DFT results

DFT-PBEsol run on SrPbAs (Cmcm, orthorhombic) finished: volume per atom = 28.1 Å3/atom
DFT (r2SCAN) run on AuGaS2 (I-42d) finished: volume per atom = 21.1 Å3/atom
OFR2 run on Zr3SeS2 (R32, rhombohedral) finished: volume per atom = 18.3 Å3/atom
rev-vdW-DF2 run on ordered Ta1.5Nb0.5W (P4/mmm, tetragonal) finished: volume per atom = 17.1 Å3/atom
BEEF-vdW run on Ti4C2GeSn (P-6m2) finished: volume per atom = 14.3 Å3/atom
r2SCAN+D3(BJ) run on InAlTe3 (C2/m) finished: volume per atom = 33.6 Å3/atom
DFT (LDA) run on ScAgCuAl (F-43m, cubic) finished: volume per atom = 15.4 Å3/atom
EAM (force field) run on Pt8NiAg (P2/m, monoclinic) finished: volume per atom = 14.7 Å3/atom
hybrid DFT (HSE06) run on Ca2BiSb2 (Immm, orthorhombic), +1.2% biaxial strain in the (100) plane finished: volume per atom = 30.8 Å3/atom
DFT (r2SCAN) run on Al3Ge (Pm-3m, cubic) finished: volume per atom = 16.5 Å3/atom
DFT-PBEsol run on ordered ScAl0.25Ga0.75 (Cm, monoclinic), at 20 GPa finished: volume per atom = 16.0 Å3/atom
DFT-PBEsol run on lanthanum yttrium oxide (C2/m, monoclinic) finished: volume per atom = 14.7 Å3/atom